Task: estimate the DFT-r2SCAN result for an O atom (bonded to 3 In and 1 Zn; 1.59 Å from the defect) at interstitial H (charge -1; as a hydroxyl; nearest metals In at 2.3 Å, Zn at 2.4 Å, Zn at 2.6 Å, In at 2.7 Å and Zn at 2.7 Å) in a-InZnO (In:Zn = 1:3) (remark: not checked against measurements; a learned potential made the glass; it may ionize in a larger cell; metals trap two of the electrons, and in HSE06 such forms are almost never as stable as charge +1; without the cell's charged background, about 0.2 eV higher per unit of positive charge; with the core hole its sign may differ).
Answer: initial-state O 1s core-level binding energy shift relative to the O average in the defect-free film -0.12 eV and O 1s binding energy shift in the initial-state approximation, relative to the same atom without the defect 0.24 eV

Q: What does DFT-r2SCAN give for an O atom (bonded to 1 In, 1 Ga and 1 Zn; 3.11 Å from the defect) at an O vacancy holding one H (charge +1; as H on metal; the missing O was bonded to 3 In and 1 Zn; nearest metals Zn at 1.8 Å, In at 2.2 Å, In at 2.3 Å, In at 2.5 Å and Zn at 3.0 Å) in amorphous form of InGaZnO4 (remark: not checked against measurements; a learned potential made the glass; without the cell's charged background, about 0.2 eV higher per unit of positive charge; with the core hole its sign may differ)?
A: The initial-state O 1s core-level binding energy shift relative to the O average in the defect-free film is 0.06 eV and the O 1s binding energy shift in the initial-state approximation, relative to the same atom without the defect is 0.10 eV.

Task: estimate the DFT-r2SCAN result for an O atom (neighbours Ga at 1.85 Å (which has 4 O), Ga at 1.87 Å (4 O), In at 2.13 Å (5 O)) in amorphous oxide with a metal composition of In:Ga:Zn = 1:3:2 (defect-free quenched configuration #7) (remark: not checked against measurements; a learned potential made the glass).
Answer: initial-state O 1s core-level binding energy shift relative to the O average in the defect-free film 0.32 eV

Task: estimate the DFT-r2SCAN result for an O atom (bonded to 4 In; 3.98 Å from the defect) at an O vacancy (charge +2; the missing O was bonded to 4 In; nearest metals In at 2.2 Å, In at 2.4 Å, In at 2.4 Å, In at 2.7 Å and In at 4.0 Å) in amorphous form of In2O3 (remark: not checked against measurements; a learned potential made the glass; without the cell's charged background, about 0.2 eV higher per unit of positive charge; with the core hole its sign may differ).
Answer: initial-state O 1s core-level binding energy shift relative to the O average in the defect-free film 0.07 eV and O 1s binding energy shift in the initial-state approximation, relative to the same atom without the defect -0.26 eV

Task: estimate the DFT-r2SCAN result for an O atom (bonded to 3 In and 1 Zn; 3.92 Å from the defect) at interstitial H (charge +1; as a hydroxyl; nearest metals Ga at 2.5 Å, In at 2.5 Å, In at 2.6 Å, Ga at 2.7 Å and In at 2.8 Å) in amorphous In-Ga-Zn oxide (In:Ga:Zn = 4:2:3) (remark: not checked against measurements; a learned potential made the glass; without the cell's charged background, about 0.2 eV higher per unit of positive charge; with the core hole its sign may differ).
Answer: initial-state O 1s core-level binding energy shift relative to the O average in the defect-free film 0.03 eV and O 1s binding energy shift in the initial-state approximation, relative to the same atom without the defect 0.00 eV

Q: What does DFT-r2SCAN give for an O atom (bonded to 3 In and 1 Ga; 2.97 Å from the defect) at an O vacancy holding one H (charge +1; as H on metal; the missing O was bonded to 2 In and 1 Ga; nearest metals In at 2.1 Å, In at 2.1 Å, Ga at 2.8 Å, Zn at 3.7 Å and Ga at 3.9 Å) in amorphous In-Ga-Zn oxide (In:Ga:Zn = 2:1:1) (remark: not checked against measurements; a learned potential made the glass; includes a lasting rearrangement of the glass; without the cell's charged background, about 0.2 eV higher per unit of positive charge; with the core hole its sign may differ)?
A: The initial-state O 1s core-level binding energy shift relative to the O average in the defect-free film is 0.21 eV and the O 1s binding energy shift in the initial-state approximation, relative to the same atom without the defect is 0.04 eV.

Task: estimate the DFT-r2SCAN result for an O atom (bonded to 1 In and 2 Ga; 3.74 Å from the defect) at interstitial H (charge -1; as H on metal; nearest metals Ga at 1.6 Å, In at 1.8 Å, Ga at 3.3 Å, In at 3.3 Å and In at 3.5 Å) in amorphous In-Ga oxide (In:Ga = 1:1) (remark: not checked against measurements; a learned potential made the glass; usually not the lowest form at this charge; includes a lasting rearrangement of the glass; without the cell's charged background, about 0.2 eV higher per unit of positive charge; with the core hole its sign may differ).
Answer: initial-state O 1s core-level binding energy shift relative to the O average in the defect-free film 0.06 eV and O 1s binding energy shift in the initial-state approximation, relative to the same atom without the defect 0.04 eV

Task: estimate the DFT-r2SCAN result for an O atom (bonded to 4 In; 3.49 Å from the defect) at an O vacancy (charge 0; the missing O was bonded to 4 In; nearest metals In at 1.8 Å, In at 2.2 Å, In at 2.3 Å, In at 2.4 Å and Ga at 3.6 Å) in a-InGaO (In:Ga = 3:1) (remark: not checked against measurements; a learned potential made the glass; with the core hole its sign may differ).
Answer: initial-state O 1s core-level binding energy shift relative to the O average in the defect-free film -0.17 eV and O 1s binding energy shift in the initial-state approximation, relative to the same atom without the defect -0.06 eV

Q: What does DFT-r2SCAN give for an O atom (bonded to 2 In and 1 Ga; 2.79 Å from the defect) at interstitial H (charge -1; as H on metal; nearest metals In at 1.9 Å, In at 1.9 Å, Zn at 3.0 Å, Ga at 3.3 Å and In at 3.4 Å) in amorphous oxide with a metal composition of In:Ga:Zn = 2:2:1 (remark: not checked against measurements; a learned potential made the glass; usually not the lowest form at this charge; without the cell's charged background, about 0.2 eV higher per unit of positive charge; with the core hole its sign may differ)?
A: The initial-state O 1s core-level binding energy shift relative to the O average in the defect-free film is -0.56 eV and the O 1s binding energy shift in the initial-state approximation, relative to the same atom without the defect is -0.19 eV.

Q: What does DFT-r2SCAN give for an O atom (bonded to 1 In and 2 Ga; 2.07 Å from the defect) at interstitial H (charge +1; as a hydroxyl; nearest metals In at 2.6 Å, In at 2.7 Å, Ga at 2.9 Å, In at 3.0 Å and Ga at 3.1 Å) in amorphous In-Ga-Zn oxide (In:Ga:Zn = 3:1:2) (remark: not checked against measurements; a learned potential made the glass; without the cell's charged background, about 0.2 eV higher per unit of positive charge; with the core hole its sign may differ)?
A: The initial-state O 1s core-level binding energy shift relative to the O average in the defect-free film is 0.85 eV and the O 1s binding energy shift in the initial-state approximation, relative to the same atom without the defect is 0.30 eV.

Q: What does DFT-r2SCAN give for an O atom (neighbours In at 2.11 Å (which has 6 O), In at 2.12 Å (6 O), In at 2.14 Å (5 O), In at 2.32 Å (6 O); 3.54 Å from the defect) at an O vacancy (charge +2; the missing O was bonded to 3 In; nearest metals In at 1.9 Å, In at 2.2 Å, In at 2.6 Å, In at 3.5 Å and In at 3.7 Å) in amorphous oxide with a metal composition of In:Ga:Zn = 10:1:1 (remark: not checked against measurements; a learned potential made the glass; the structure isn't a minimum in HSE06; includes a lasting rearrangement of the glass; without the cell's charged background, about 0.2 eV higher per unit of positive charge; with the core hole its sign may differ)?
A: The initial-state O 1s core-level binding energy shift relative to the O average in the defect-free film is 0.35 eV and the O 1s binding energy shift in the initial-state approximation, relative to the same atom without the defect is 0.55 eV.

Q: What does DFT-r2SCAN give for an O atom (bonded to 1 In, 1 Ga and 2 Zn; 2.82 Å from the defect) at interstitial H (charge -1; as H on metal; nearest metals Zn at 1.7 Å, In at 2.0 Å, In at 2.6 Å, Zn at 3.0 Å and Ga at 3.1 Å) in amorphous oxide with a metal composition of In:Ga:Zn = 5:1:6 (remark: not checked against measurements; a learned potential made the glass; usually not the lowest form at this charge; without the cell's charged background, about 0.2 eV higher per unit of positive charge; with the core hole its sign may differ)?
A: The initial-state O 1s core-level binding energy shift relative to the O average in the defect-free film is 0.58 eV and the O 1s binding energy shift in the initial-state approximation, relative to the same atom without the defect is 0.44 eV.

Q: What does DFT-r2SCAN give for an O atom (bonded to 1 In and 2 Ga; 3.18 Å from the defect) at an O vacancy (charge +2; the missing O was bonded to 1 In, 1 Ga and 1 Zn; nearest metals In at 2.3 Å, Zn at 2.5 Å, Ga at 2.7 Å, In at 3.4 Å and In at 3.5 Å) in amorphous In-Ga-Zn oxide (In:Ga:Zn = 1:1:4) (remark: not checked against measurements; a learned potential made the glass; without the cell's charged background, about 0.2 eV higher per unit of positive charge; with the core hole its sign may differ)?
A: The initial-state O 1s core-level binding energy shift relative to the O average in the defect-free film is 0.30 eV and the O 1s binding energy shift in the initial-state approximation, relative to the same atom without the defect is 0.00 eV.

Q: What does DFT-r2SCAN give for an O atom (bonded to 3 In and 1 Ga; 3.32 Å from the defect) at an O vacancy (charge +2; the missing O was bonded to 3 In; nearest metals In at 2.6 Å, In at 2.6 Å, In at 2.7 Å, In at 3.1 Å and In at 3.5 Å) in amorphous oxide with a metal composition of In:Ga:Zn = 3:1:1 (remark: not checked against measurements; a learned potential made the glass; without the cell's charged background, about 0.2 eV higher per unit of positive charge; with the core hole its sign may differ)?
A: The initial-state O 1s core-level binding energy shift relative to the O average in the defect-free film is 0.10 eV and the O 1s binding energy shift in the initial-state approximation, relative to the same atom without the defect is 0.15 eV.

Q: What does DFT-r2SCAN give for an O atom (neighbours In at 2.05 Å (which has 5 O), In at 2.09 Å (5 O), In at 2.18 Å (6 O); 2.54 Å from the defect) at an O vacancy (charge 0; the missing O was bonded to 4 In; nearest metals In at 1.9 Å, In at 2.1 Å, In at 2.2 Å, In at 2.4 Å and Zn at 3.5 Å) in a-InZnO (In:Zn = 1:1) (remark: not checked against measurements; a learned potential made the glass; it may ionize in a larger cell; with the core hole its sign may differ)?
A: The initial-state O 1s core-level binding energy shift relative to the O average in the defect-free film is -0.04 eV and the O 1s binding energy shift in the initial-state approximation, relative to the same atom without the defect is 0.40 eV.

Task: estimate the DFT-r2SCAN result for an O atom (bonded to 4 In; 3.40 Å from the defect) at an O vacancy (charge 0; the missing O was bonded to 4 In; nearest metals In at 1.6 Å, In at 2.0 Å, In at 2.2 Å, In at 2.6 Å and Ga at 3.7 Å) in amorphous oxide with a metal composition of In:Ga:Zn = 4:1:1 (remark: not checked against measurements; a learned potential made the glass; it may ionize in a larger cell; with the core hole its sign may differ).
Answer: initial-state O 1s core-level binding energy shift relative to the O average in the defect-free film -0.40 eV and O 1s binding energy shift in the initial-state approximation, relative to the same atom without the defect 0.06 eV

Q: What does DFT-r2SCAN give for an O atom (bonded to 2 Ga and 1 Zn; 3.21 Å from the defect) at interstitial H (charge +1; as a hydroxyl; nearest metals Ga at 2.4 Å, Ga at 2.4 Å, Ga at 2.9 Å, Ga at 3.1 Å and Ga at 3.7 Å) in a-GaZnO (Ga:Zn = 1:1) (remark: not checked against measurements; a learned potential made the glass; without the cell's charged background, about 0.2 eV higher per unit of positive charge; with the core hole its sign may differ)?
A: The initial-state O 1s core-level binding energy shift relative to the O average in the defect-free film is 0.59 eV and the O 1s binding energy shift in the initial-state approximation, relative to the same atom without the defect is 0.22 eV.

Q: What does DFT-r2SCAN give for an O atom (bonded to 1 In, 1 Ga and 2 Zn; 2.71 Å from the defect) at an O vacancy (charge +2; the missing O was bonded to 1 In and 2 Zn; nearest metals In at 2.1 Å, Zn at 2.3 Å, Zn at 3.0 Å, Ga at 3.3 Å and Zn at 3.4 Å) in amorphous oxide with a metal composition of In:Ga:Zn = 1:3:6 (remark: not checked against measurements; a learned potential made the glass; without the cell's charged background, about 0.2 eV higher per unit of positive charge; with the core hole its sign may differ)?
A: The initial-state O 1s core-level binding energy shift relative to the O average in the defect-free film is 0.90 eV and the O 1s binding energy shift in the initial-state approximation, relative to the same atom without the defect is 0.73 eV.

Task: estimate the DFT-r2SCAN result for an O atom (bonded to 2 In and 2 Ga; 2.92 Å from the defect) at an O vacancy holding one H (charge -1; as H on metal; the missing O was bonded to 3 Ga; nearest metals Ga at 1.4 Å, Zn at 2.0 Å, Ga at 2.3 Å, Zn at 3.0 Å and Ga at 3.2 Å) in amorphous oxide with a metal composition of In:Ga:Zn = 1:2:1 (remark: not checked against measurements; a learned potential made the glass; metals trap two of the electrons, and in HSE06 such forms are almost never as stable as charge +1; without the cell's charged background, about 0.2 eV higher per unit of positive charge; with the core hole its sign may differ).
Answer: initial-state O 1s core-level binding energy shift relative to the O average in the defect-free film 0.33 eV and O 1s binding energy shift in the initial-state approximation, relative to the same atom without the defect -0.27 eV

Task: estimate the DFT-r2SCAN result for an O atom (bonded to 2 In and 2 Zn; 3.35 Å from the defect) at interstitial H (charge +1; as a hydroxyl; nearest metals Ga at 2.3 Å, Zn at 2.4 Å, Ga at 2.5 Å, Ga at 2.9 Å and In at 3.3 Å) in amorphous oxide with a metal composition of In:Ga:Zn = 2:1:2 (remark: not checked against measurements; a learned potential made the glass; includes a lasting rearrangement of the glass; without the cell's charged background, about 0.2 eV higher per unit of positive charge; with the core hole its sign may differ).
Answer: initial-state O 1s core-level binding energy shift relative to the O average in the defect-free film -0.39 eV and O 1s binding energy shift in the initial-state approximation, relative to the same atom without the defect 0.01 eV

Task: estimate the DFT-r2SCAN result for an O atom (bonded to 1 Ga and 3 Zn; to 1 In, 1 Ga and 2 Zn without the defect; 3.63 Å from the defect) at interstitial H (charge -1; as H on metal; nearest metals In at 1.8 Å, In at 2.5 Å, In at 2.9 Å, In at 3.2 Å and Zn at 3.3 Å) in amorphous In-Ga-Zn oxide (In:Ga:Zn = 2:1:3) (remark: not checked against measurements; a learned potential made the glass; usually not the lowest form at this charge; without the cell's charged background, about 0.2 eV higher per unit of positive charge; with the core hole its sign may differ).
Answer: initial-state O 1s core-level binding energy shift relative to the O average in the defect-free film 0.05 eV and O 1s binding energy shift in the initial-state approximation, relative to the same atom without the defect -0.07 eV

Q: What does DFT-r2SCAN give for an O atom (bonded to 3 Ga; 3.69 Å from the defect) at interstitial H (charge +1; as a hydroxyl; nearest metals Ga at 2.3 Å, Ga at 2.4 Å, Ga at 2.5 Å, Ga at 2.8 Å and Ga at 3.4 Å) in a-InGaO (In:Ga = 1:5) (remark: not checked against measurements; a learned potential made the glass; includes a lasting rearrangement of the glass; without the cell's charged background, about 0.2 eV higher per unit of positive charge; with the core hole its sign may differ)?
A: The initial-state O 1s core-level binding energy shift relative to the O average in the defect-free film is 0.85 eV and the O 1s binding energy shift in the initial-state approximation, relative to the same atom without the defect is 0.18 eV.